First-principles data

| Crystal | System | Functional | Remark | Result |
|---|---|---|---|---|
| S-exchanged, initially bare w-ZnO(10-10) (0.7 O nm⁻² replaced) | reaction O(surface) + H2S(g) → S(surface) + H2O(g), 1.34 nm² cell | RPBE//r2SCAN+rVV10 | not checked against measurements | cumulative average reaction energy up to this coverage, starting from zero -1.11 eV |
| AlN(10-10), with one NH2 on each top Al and one H on each top N, after adsorbing 1.1 HF per nm² | reaction HF(g) → HF(surface, split or whole), 0.93 nm² cell | HSE06//r2SCAN+rVV10 | not checked against measurements | cumulative average reaction energy up to this coverage, starting from zero -1.67 eV |
| α-cristobalite SiO2(101) (4.9 single silanols nm⁻²) following replacement of 3.7 OH nm⁻² by F | reaction OH(surface) + 1/2 F2(g) → F(surface) + 1/2 O2(g) + 1/2 H2(g), 1.63 nm² cell | rev-vdW-DF2//r2SCAN+rVV10 | not checked against measurements | cumulative average reaction energy up to this coverage, starting from zero -0.60 eV |
| HF/β-Si3N4(10-10) (1.5 molecules nm⁻² adsorbed on the clean surface) | reaction HF(g) → HF(surface, split or whole), 1.32 nm² cell | r2SCAN+rVV10 | not checked against measurements; a rebuilt layer, which a real surface needn't reach | cumulative average reaction energy up to this coverage, starting from zero -4.90 eV; average reaction energy from 0.8 per nm² to this coverage -5.01 eV |
| otherwise bare NiSi(010) slab (Pnma, with b the smallest lattice parameter) carrying 10.6 F adatoms per nm² | reaction F(g) → F(surface), 1.13 nm² cell | r2SCAN+rVV10 | not checked against measurements; a rebuilt layer, which a real surface needn't reach; the starting surface has a lower form | cumulative average reaction energy up to this coverage, starting from zero -5.13 eV |
| clean InP(110) surface after uptake of 20.4 F atoms/nm² | reaction F(g) → F(surface), 1.47 nm² cell | HSE06//r2SCAN+rVV10 | r2SCAN+rVV10 missed its lab check on metals; a rebuilt layer, which a real surface needn't reach | cumulative average reaction energy up to this coverage, starting from zero -4.09 eV |
| hydroxylated monoclinic HfO2(-111), with 2.3 terminal OH and 2.3 bridging OH per nm², after adsorbing 6.1 HCl per nm² | reaction HCl(g) → HCl(surface, split or whole), 1.31 nm² cell | HSE06//r2SCAN+rVV10 | not checked against measurements | cumulative average reaction energy up to this coverage, starting from zero -1.05 eV; average reaction energy from 4.6 per nm² to this coverage -0.24 eV |
| Al(111) surface carrying 4.8 adsorbed chlorine atoms per nm², with no termination before adsorption | reaction 1/2 Cl2(g) → Cl(surface), 0.83 nm² cell | r2SCAN+rVV10 | this method missed its lab check; a rebuilt layer, which a real surface needn't reach | cumulative average reaction energy up to this coverage, starting from zero -2.27 eV; average reaction energy from 3.6 per nm² to this coverage -2.51 eV |
| Cu(100) surface carrying 7.9 adsorbed oxygen atoms per nm², with no termination before adsorption | reaction O(g) → O(surface), 1.01 nm² cell | RPBE//r2SCAN+rVV10 | r2SCAN+rVV10 missed its lab check | cumulative average reaction energy up to this coverage, starting from zero -4.20 eV |
| initially bare TiN(100), after adsorbing 5.6 O per nm² | reaction 1/2 O2(g) → O(surface), 0.71 nm² cell | RPBE//r2SCAN+rVV10 | not checked against measurements; a rebuilt layer, which a real surface needn't reach | cumulative average reaction energy up to this coverage, starting from zero -2.93 eV; average reaction energy from 2.8 per nm² to this coverage -3.11 eV |
| surface of amorphous InGaZnO4, initially clean, with HBr adsorbed at an areal density of 1.7 nm⁻² | reaction HBr(g) → HBr(surface, split or whole), 1.16 nm² cell | HSE06//r2SCAN+rVV10 | not checked against measurements; a rebuilt layer, which a real surface needn't reach; one patch of a glass that a learned potential made | cumulative average reaction energy up to this coverage, starting from zero -2.36 eV; average reaction energy from 0.9 per nm² to this coverage -2.16 eV |
| Ag(111) surface carrying 20.8 adsorbed chlorine atoms per nm², with no termination before adsorption | reaction 1/2 Cl2(g) → Cl(surface), 0.86 nm² cell | RPBE//r2SCAN+rVV10 | r2SCAN+rVV10 missed its lab check; a rebuilt layer, which a real surface needn't reach | cumulative average reaction energy up to this coverage, starting from zero -0.81 eV; average reaction energy from 13.9 per nm² to this coverage -0.59 eV |
| H-covered bixbyite In2O3(111) (13.5 H/nm², initially bare) | reaction 1/2 H2(g) → H(surface), 1.78 nm² cell | HSE06//r2SCAN+rVV10 | not checked against measurements; a rebuilt layer, which a real surface needn't reach; electrons probably enter the slab's conduction band, so it's sensitive to the cell and method; its electronic state is in doubt | cumulative average reaction energy up to this coverage, starting from zero -0.18 eV; average reaction energy from 10.1 per nm² to this coverage 0.27 eV |
| Ru(0001) surface carrying 11.9 adsorbed oxygen atoms per nm², with no termination before adsorption | reaction H2O(g) → O(surface) + H2(g), 0.76 nm² cell | rev-vdW-DF2//r2SCAN+rVV10 | r2SCAN+rVV10 missed its lab check | cumulative average reaction energy up to this coverage, starting from zero -0.15 eV |
| hydroxylated monoclinic ZrO2(-111), with 4.5 bridging OH per nm², after adsorbing 3.0 HF per nm² | reaction HF(g) → HF(surface, split or whole), 1.33 nm² cell | RPBE//r2SCAN+rVV10 | not checked against measurements; a rebuilt layer, which a real surface needn't reach | cumulative average reaction energy up to this coverage, starting from zero -1.24 eV; average reaction energy from 1.5 per nm² to this coverage -1.14 eV |
| initially bare Si0.5Ge0.5(100), with buckled dimers (p(2×2)), after adsorbing 9.8 F per nm² | reaction HF(g) → F(surface) + 1/2 H2(g), 1.23 nm² cell | RPBE//r2SCAN+rVV10 | r2SCAN+rVV10 missed its lab check on metals; a rebuilt layer, which a real surface needn't reach; one random arrangement of the alloy | cumulative average reaction energy up to this coverage, starting from zero -1.35 eV |